{"formula": "YPd3", "sg": "No. 194", "xc": "DFT-r2SCAN", "unscreened plasma energy of the conduction electrons [eV]": 3.87, "smallest principal Drude plasma energy ħω_p [eV]": 3.58, "energy of the lowest-lying plasmon [eV]": 9.86, "solar absorptance αs (opaque) [%]": 48, "daylight transmittance of a 10 nm film [%]": 24, "energy width ΔE of the hyperbolic window [eV]": 0.00}
{"formula": "Ag7Te2S2", "sg": "No. 12", "xc": "DFT-r2SCAN", "unscreened plasma energy of the conduction electrons [eV]": 2.22, "smallest principal Drude plasma energy ħω_p [eV]": 1.62, "energy of the lowest-lying plasmon [eV]": 11.55, "solar absorptance αs (opaque) [%]": 68, "daylight transmittance of a 10 nm film [%]": 52, "energy width ΔE of the hyperbolic window [eV]": 0.00}
{"formula": "MgPd2Sb", "sg": "No. 123", "xc": "DFT-r2SCAN", "unscreened plasma energy of the conduction electrons [eV]": 7.01, "smallest principal Drude plasma energy ħω_p [eV]": 6.27, "energy of the lowest-lying plasmon [eV]": 15.10, "localized surface plasmon resonance quality factor −ε1/ε2 at 633 nm": 0.81, "solar absorptance αs (opaque) [%]": 33, "daylight transmittance of a 10 nm film [%]": 47}
{"formula": "PrPdP", "sg": "No. 194", "xc": "DFT-r2SCAN", "unscreened plasma energy of the conduction electrons [eV]": 2.75, "smallest principal Drude plasma energy ħω_p [eV]": 1.62, "energy of the lowest-lying plasmon [eV]": 15.04, "solar absorptance αs (opaque) [%]": 56, "daylight transmittance of a 10 nm film [%]": 32, "energy width ΔE of the hyperbolic window [eV]": 0.23}
{"formula": "LaCuZn2Al", "sg": "No. 44", "xc": "DFT-r2SCAN", "unscreened plasma energy of the conduction electrons [eV]": 4.86, "smallest principal Drude plasma energy ħω_p [eV]": 4.23, "energy of the lowest-lying plasmon [eV]": 12.89, "localized surface plasmon resonance quality factor −ε1/ε2 at 633 nm": 0.09, "solar absorptance αs (opaque) [%]": 37, "daylight transmittance of a 10 nm film [%]": 26}
{"formula": "Sr2PtAu3Sn4", "sg": "No. 115", "xc": "DFT-r2SCAN", "unscreened plasma energy of the conduction electrons [eV]": 5.12, "smallest principal Drude plasma energy ħω_p [eV]": 3.71, "energy of the lowest-lying plasmon [eV]": 11.91, "localized surface plasmon resonance quality factor −ε1/ε2 at 633 nm": 0.41, "solar absorptance αs (opaque) [%]": 36, "daylight transmittance of a 10 nm film [%]": 35}
{"formula": "LaY3", "sg": "No. 187", "xc": "DFT-r2SCAN", "unscreened plasma energy of the conduction electrons [eV]": 2.62, "smallest principal Drude plasma energy ħω_p [eV]": 2.25, "energy of the lowest-lying plasmon [eV]": 11.28, "localized surface plasmon resonance quality factor −ε1/ε2 at 633 nm": 0.19, "solar absorptance αs (opaque) [%]": 41, "daylight transmittance of a 10 nm film [%]": 23}
{"formula": "Ni2GaAs", "sg": "P21/c", "xc": "DFT-r2SCAN", "unscreened plasma energy of the conduction electrons [eV]": 3.93, "smallest principal Drude plasma energy ħω_p [eV]": 3.58, "energy of the lowest-lying plasmon [eV]": 18.44, "localized surface plasmon resonance quality factor −ε1/ε2 at 633 nm": 0.02, "solar absorptance αs (opaque) [%]": 43, "daylight transmittance of a 10 nm film [%]": 24}
{"formula": "Sc3Ni3Ga", "sg": "No. 63", "xc": "DFT-r2SCAN", "unscreened plasma energy of the conduction electrons [eV]": 3.22, "smallest principal Drude plasma energy ħω_p [eV]": 2.19, "energy of the lowest-lying plasmon [eV]": 14.04, "localized surface plasmon resonance quality factor −ε1/ε2 at 633 nm": 0.06, "solar absorptance αs (opaque) [%]": 41, "daylight transmittance of a 10 nm film [%]": 27}
{"formula": "LaPd3B", "sg": "P4mm", "xc": "DFT-r2SCAN", "unscreened plasma energy of the conduction electrons [eV]": 3.45, "smallest principal Drude plasma energy ħω_p [eV]": 3.11, "energy of the lowest-lying plasmon [eV]": 10.05, "localized surface plasmon resonance quality factor −ε1/ε2 at 633 nm": 0.03, "solar absorptance αs (opaque) [%]": 44, "daylight transmittance of a 10 nm film [%]": 27}
{"formula": "Ca2Ag4Al5", "sg": "No. 69", "xc": "DFT-r2SCAN", "unscreened plasma energy of the conduction electrons [eV]": 3.64, "smallest principal Drude plasma energy ħω_p [eV]": 3.14, "energy of the lowest-lying plasmon [eV]": 11.35, "localized surface plasmon resonance quality factor −ε1/ε2 at 633 nm": 0.25, "solar absorptance αs (opaque) [%]": 37, "daylight transmittance of a 10 nm film [%]": 23}
{"formula": "AgMn7O12", "sg": "No. 204", "xc": "r²SCAN+U", "unscreened plasma energy of the conduction electrons [eV]": 2.66, "solar absorptance αs (opaque) [%]": 73, "daylight transmittance of a 10 nm film [%]": 68, "avg. Im ε_inter for λ from 800 to 2500 nm": 4.7}
{"formula": "MgRuBi", "sg": "P4/nmm", "xc": "DFT-r2SCAN", "unscreened plasma energy of the conduction electrons [eV]": 3.44, "smallest principal Drude plasma energy ħω_p [eV]": 2.56, "energy of the lowest-lying plasmon [eV]": 0.77, "transparency bandwidth above the plasmon resonance [eV]": 0.00, "solar absorptance αs (opaque) [%]": 58, "daylight transmittance of a 10 nm film [%]": 37}
{"formula": "Sr2PdZn7", "sg": "No. 115", "xc": "DFT-r2SCAN", "unscreened plasma energy of the conduction electrons [eV]": 5.36, "smallest principal Drude plasma energy ħω_p [eV]": 4.34, "energy of the lowest-lying plasmon [eV]": 10.68, "localized surface plasmon resonance quality factor −ε1/ε2 at 633 nm": 1.3, "solar absorptance αs (opaque) [%]": 25, "daylight transmittance of a 10 nm film [%]": 35}
{"formula": "HfZr2C2", "sg": "No. 15", "xc": "DFT-r2SCAN", "unscreened plasma energy of the conduction electrons [eV]": 3.78, "smallest principal Drude plasma energy ħω_p [eV]": 2.84, "solar absorptance αs (opaque) [%]": 52, "daylight transmittance of a 10 nm film [%]": 33, "avg. Im ε_inter for λ from 800 to 2500 nm": 16}
{"formula": "Ti3NbSn2C2", "sg": "No. 156", "xc": "DFT-r2SCAN", "unscreened plasma energy of the conduction electrons [eV]": 4.38, "smallest principal Drude plasma energy ħω_p [eV]": 2.73, "energy of the lowest-lying plasmon [eV]": 16.54, "solar absorptance αs (opaque) [%]": 46, "daylight transmittance of a 10 nm film [%]": 26, "energy width ΔE of the hyperbolic window [eV]": 0.00}
{"formula": "YMg2Au2", "sg": "P21/m", "xc": "DFT-r2SCAN", "unscreened plasma energy of the conduction electrons [eV]": 4.20, "smallest principal Drude plasma energy ħω_p [eV]": 3.76, "energy of the lowest-lying plasmon [eV]": 11.22, "localized surface plasmon resonance quality factor −ε1/ε2 at 633 nm": 0.66, "solar absorptance αs (opaque) [%]": 33, "daylight transmittance of a 10 nm film [%]": 34}
{"formula": "Y5CuGa4", "sg": "P4/mmm", "xc": "DFT-r2SCAN", "unscreened plasma energy of the conduction electrons [eV]": 3.23, "smallest principal Drude plasma energy ħω_p [eV]": 2.40, "energy of the lowest-lying plasmon [eV]": 13.44, "localized surface plasmon resonance quality factor −ε1/ε2 at 633 nm": 0.09, "solar absorptance αs (opaque) [%]": 41, "daylight transmittance of a 10 nm film [%]": 19}
{"formula": "Sr2Mg2Au", "sg": "No. 15", "xc": "DFT-r2SCAN", "unscreened plasma energy of the conduction electrons [eV]": 3.20, "smallest principal Drude plasma energy ħω_p [eV]": 2.64, "energy of the lowest-lying plasmon [eV]": 8.94, "localized surface plasmon resonance quality factor −ε1/ε2 at 633 nm": 0.80, "solar absorptance αs (opaque) [%]": 31, "daylight transmittance of a 10 nm film [%]": 40}
{"formula": "Cu4Se3", "sg": "No. 227", "xc": "DFT-r2SCAN", "unscreened plasma energy of the conduction electrons [eV]": 2.05, "energy of the lowest-lying plasmon [eV]": 1.80, "transparency bandwidth above the plasmon resonance [eV]": 0.22, "solar absorptance αs (opaque) [%]": 51, "daylight transmittance of a 10 nm film [%]": 74, "avg. Im ε_inter for λ from 800 to 2500 nm": 32}
{"formula": "Ba2CaPt4Sn3", "sg": "No. 115", "xc": "DFT-r2SCAN", "unscreened plasma energy of the conduction electrons [eV]": 3.43, "smallest principal Drude plasma energy ħω_p [eV]": 2.73, "energy of the lowest-lying plasmon [eV]": 11.71, "localized surface plasmon resonance quality factor −ε1/ε2 at 633 nm": 0.50, "solar absorptance αs (opaque) [%]": 45, "daylight transmittance of a 10 nm film [%]": 44}
{"formula": "NbSnSb", "sg": "Fddd", "xc": "DFT-r2SCAN", "unscreened plasma energy of the conduction electrons [eV]": 2.72, "smallest principal Drude plasma energy ħω_p [eV]": 2.31, "energy of the lowest-lying plasmon [eV]": 16.81, "solar absorptance αs (opaque) [%]": 46, "daylight transmittance of a 10 nm film [%]": 16, "energy width ΔE of the hyperbolic window [eV]": 0.00}
{"formula": "Zr6ZnBi", "sg": "No. 200", "xc": "DFT-r2SCAN", "unscreened plasma energy of the conduction electrons [eV]": 3.26, "energy of the lowest-lying plasmon [eV]": 16.20, "localized surface plasmon resonance quality factor −ε1/ε2 at 633 nm": 0.31, "solar absorptance αs (opaque) [%]": 36, "daylight transmittance of a 10 nm film [%]": 23, "avg. Im ε_inter for λ from 800 to 2500 nm": 54}
{"formula": "Ba2Pt3AuGa4", "sg": "No. 115", "xc": "DFT-r2SCAN", "unscreened plasma energy of the conduction electrons [eV]": 4.21, "smallest principal Drude plasma energy ħω_p [eV]": 2.63, "energy of the lowest-lying plasmon [eV]": 11.64, "localized surface plasmon resonance quality factor −ε1/ε2 at 633 nm": 0.73, "solar absorptance αs (opaque) [%]": 35, "daylight transmittance of a 10 nm film [%]": 32}